C12H12N2S2 (P21/c)
functional: r2SCAN+rVV10
quadrupole coupling size (S): 36.9 MHz
highest NQR line (S): 20.5 MHz

Ga$_{4}$Ir$_{3}$NiY$_{2}$ (#115)
functional: DFT (r2SCAN)
permittivity at 633 nm (ε1): -2.7
permittivity at 633 nm (ε2): 18

Ge$_{2}$LiPdTh (#119)
functional: DFT (r2SCAN)
calculated band gap with spin-orbit coupling: 0.00 eV

C$_{34}$H$_{35}$N$_{3}$O$_{2}$ (#1)
functional: r2SCAN+rVV10
mean Bader basin volume (C): 9.9 Å³
mean Bader basin volume (H): 6.5 Å³
mean Bader basin volume (O): 18.3 Å³
mean Bader basin volume (N): 12.1 Å³